DFT results

r²SCAN+rVV10 predicts that a film of hexagonal TaSi2(10-10) on orthorhombic BiInO3(100) (remark: this method failed a lab check: work of separation) has a work of interfacial separation of 2.39 J m⁻².